First-principles data

| Formula | Space group | System | Method | Remark | Result |
|---|---|---|---|---|---|
| Ti-Nb-Co-Al compound TiNbCo8Al2 | P3m1, trigonal | neutral cobalt on the aluminum site (next to 3 Al, 12 Co and 1 Ti), 36-atom simulation cell, with respect to the elemental phases | PET-OMat-S (machine-learned potential) | - | E_form 1.11 eV |
| V-Cr-Mn compound V4Cr2Mn3 | P-3m1, trigonal | (11-20) surface plane, 8.0 Å slab | PET-OMat-S (machine-learned potential) | - | surface energy σ 2.96 J/m² |
| Co-Ni compound Co3Ni4 | I4/mmm, tetragonal | silver atom occupying a nickel lattice site (site 2 of 2), 12.5% Ag substitution | DFT-r2SCAN | - | unit-cell parameter a 2.494 Å; length of lattice vector c 24.95 Å; average of the 12 shortest interatomic distances from the doping site 2.580 Å; volume change per atom 4.595 % |
| tetragonal bismuthyl chloride | P4/nmm, tetragonal | 2D sheet, layer number N = 1 | rev-vdW-DF2 | - | electron affinity (EA) 4.88 eV |
| Pb4CdS5 (lead cadmium sulfide) | I4, tetragonal | (110) surface plane, 6.5 Å slab | r2SCAN+rVV10+SOC | - | electron affinity (EA) 3.23 eV |
| Cd4 Se3 Te1 | P-4m2, tetragonal | - | r2SCANh | - | theoretical largest energy gap near the Fermi level 1.410 eV; theoretical E_LUMO − E_HOMO 1.410 eV |
| Ba5 Bi2 O1 Se1 | P4/mmm, tetragonal | bromine atom occupying a selenium lattice site, substituted fraction x = 1/4 | DFT-HSE06 | doubtful: it includes the strain energy of another functional's geometry | ΔE_sub 0.68 eV |
| InGaS2 | P21/m | (010) surface, 9.2 Å film | vdW-DF3-opt1 | - | electron affinity (EA) 3.74 eV |
| Rh-Cu-Al compound Rh5CuAl6 | Immm, orthorhombic | (001) surface plane, 19.1 Å slab | vdW-DF3-opt1 | - | theoretical band-gap energy 0.00 eV |
| Cu2SnP2 (copper tin phosphide) | P-3m1, trigonal | (11-20) surface plane, 7.6 Å slab | DFT-PBEsol | - | surface energy σ 0.78 J/m² |
| Ta-W-Al compound Ta6W5Al | Immm, orthorhombic | - | EAM (force field) | - | min. optical phonon freq. at Γ (imag. as negative) 73.05 cm^-1 |
| Co-Cu-Al compound CoCuAl2 | Fm-3m, cubic | (110) surface plane, 6.1 Å slab | DFT-PBEsol | - | density of electronic states g(E) within roughly 0.2 eV on either side of the Fermi level 0.586 states/eV per atom |